First-principles data

Task: estimate the r2SCAN+D3(BJ) result for a nanosheet of orthorhombic silicon diarsenide (1L).
Answer: EA 3.8 eV

Task: estimate the HSE result for the zirconium titanate (001) surface [P2₁, no. 4] (5.1 Å thick film).
Answer: EA 1.4 eV

Q: What does GGA-PBEsol give for the AlFeLa₂O₆ (100) surface [I4/m, no. 87] (10.8 Å thick film) (remark: not the ground state)?
A: The EA is 4.5 eV.

Task: estimate the r²SCAN result for the Ge₃SSeTe (010) surface [Cm, no. 8] (9.9 Å thick film).
Answer: EA 4.1 eV

Q: What does r²SCAN give for a nanosheet of calcium diiodide?
A: The EA is 2.7 eV.

Q: What does GGA-PBEsol give for S substituting for O (site 2 of 2) in a sheet of CoSb2O3Br2 (1 in 12) (remark: not the ground state; doubtful)?
A: The EA is 4.6 eV.

Task: estimate the HSE12s result for a neutral yttrium antisite on the indium site in a sheet of I₆InY (simulation box of 32 atoms).
Answer: EA 4.4 eV

Q: What does r²SCAN give for the γ-NOTa (001) surface (6.4 Å thick film)?
A: The EA is 3.9 eV.